DFT results

When MgAg2In in Fm-3m, No. 225 is calculated with GGA-PBEsol (remark: not checked against measurements; the lattice has imaginary phonons at 295 K in one or more functionals), the product of bulk resistivity and electron mean free path, ρ₀λ, for constant mean free path is 11.8 ×10⁻¹⁶ Ω m².
When V3GeN in Cmcm (r2SCAN structure, axes a < c < b) is calculated with r²SCAN with spin–orbit coupling (remark: a lower, magnetic state may exist), the ρλ along the a axis at constant λ is 11.9 ×10⁻¹⁶ Ω m², the ρλ along the b axis at constant λ is 13.3 ×10⁻¹⁶ Ω m², the resistivity–mean free path product for transport along c, constant-λ approximation is 10.7 ×10⁻¹⁶ Ω m² and the product of bulk resistivity and electron mean free path ρ0λ (constant λ, conductivity averaged over directions) is 11.9 ×10⁻¹⁶ Ω m².
When Y2Ni12P7 in P-6, No. 174 (r2SCAN structure) is calculated with r²SCAN with spin–orbit coupling, the ρλ along the a axis at constant λ is 57.3 ×10⁻¹⁶ Ω m², the resistivity–mean free path product for transport along c, constant-λ approximation is 13.9 ×10⁻¹⁶ Ω m² and the product of bulk resistivity and electron mean free path ρ0λ (constant λ, conductivity averaged over directions) is 28.0 ×10⁻¹⁶ Ω m².
We ran r²SCAN with spin–orbit coupling on LaMgSi2 in I41/amd, No. 141 (r2SCAN structure) and found that its ρλ along the a axis at constant λ is 27.3 ×10⁻¹⁶ Ω m², its resistivity–mean free path product for transport along c, constant-λ approximation is 58.1 ×10⁻¹⁶ Ω m² and its product of bulk resistivity and electron mean free path ρ0λ (constant λ, conductivity averaged over directions) is 33.2 ×10⁻¹⁶ Ω m².
We ran HSE on Ca2Ir2Si in C2/c, No. 15 (r2SCAN structure, axes b < c < a) and found that its product of bulk resistivity and electron mean free path ρ0λ (constant λ, conductivity averaged over directions) is 43.6 ×10⁻¹⁶ Ω m².
We ran r²SCAN on CaPtAs in I41md (r2SCAN structure) and found that its ρλ along the a axis at constant λ is 19.4 ×10⁻¹⁶ Ω m², its resistivity–mean free path product for transport along c, constant-λ approximation is 47.4 ×10⁻¹⁶ Ω m² and its product of bulk resistivity and electron mean free path ρ0λ (constant λ, conductivity averaged over directions) is 24.1 ×10⁻¹⁶ Ω m².
When B2 YMg in Pm-3m, No. 221 (r2SCAN structure) is calculated with GGA-PBEsol, the product of bulk resistivity and electron mean free path, ρ₀λ, for constant mean free path is 11.7 ×10⁻¹⁶ Ω m².
We ran r²SCAN on V2H in C2/m (r2SCAN structure, axes b < a < c) (remark: the lattice has imaginary phonons at 295 K in one or more functionals) and found that its product of bulk resistivity and electron mean free path ρ0λ (constant λ, conductivity averaged over directions) is 6.94 ×10⁻¹⁶ Ω m².
When L12 NbZn3 in Pm-3m (r2SCAN structure) is calculated with GGA-PBEsol, the product of bulk resistivity and electron mean free path, ρ₀λ, for constant mean free path is 14.8 ×10⁻¹⁶ Ω m².
We ran r²SCAN on SrAg5 in P6/mmm, No. 191 (r2SCAN structure) and found that its ρλ along the a axis at constant λ is 15.3 ×10⁻¹⁶ Ω m², its resistivity–mean free path product for transport along c, constant-λ approximation is 8.19 ×10⁻¹⁶ Ω m² and its product of bulk resistivity and electron mean free path ρ0λ (constant λ, conductivity averaged over directions) is 11.8 ×10⁻¹⁶ Ω m².
We ran HSE on Mg3Ni2Ga in Fd-3m, No. 227 (r2SCAN structure) and found that its product of bulk resistivity and electron mean free path, ρ₀λ, for constant mean free path is 14.5 ×10⁻¹⁶ Ω m².
When fluorite-type platinum dialuminide (r2SCAN structure) is calculated with LAK, the product of bulk resistivity and electron mean free path, ρ₀λ, for constant mean free path is 8.19 ×10⁻¹⁶ Ω m².
When Ti2CS in P63/mmc, No. 194 (r2SCAN structure) is calculated with HSE, the ρλ along the a axis at constant λ is 26.7 ×10⁻¹⁶ Ω m², the resistivity–mean free path product for transport along c, constant-λ approximation is 39.3 ×10⁻¹⁶ Ω m² and the product of bulk resistivity and electron mean free path ρ0λ (constant λ, conductivity averaged over directions) is 29.9 ×10⁻¹⁶ Ω m².
We ran r²SCAN with spin–orbit coupling on δ′-Al3Li in Pm-3m, No. 221 (remark: not checked against measurements) and found that its product of bulk resistivity and electron mean free path, ρ₀λ, for constant mean free path is 8.16 ×10⁻¹⁶ Ω m².
When BiPd2O4 in P-1 (r2SCAN structure, axes a < b < c) is calculated with GGA-PBEsol (remark: it has a gap, or nearly one, in some functional, so may be no metal), the product of bulk resistivity and electron mean free path ρ0λ (constant λ, conductivity averaged over directions) is 48.0 ×10⁻¹⁶ Ω m².
We ran r²SCAN with spin–orbit coupling on CaBe2Ge2-type YIr2Si2 (r2SCAN structure) and found that its ρλ along the a axis at constant λ is 12.5 ×10⁻¹⁶ Ω m², its resistivity–mean free path product for transport along c, constant-λ approximation is 37.7 ×10⁻¹⁶ Ω m² and its product of bulk resistivity and electron mean free path ρ0λ (constant λ, conductivity averaged over directions) is 16.1 ×10⁻¹⁶ Ω m².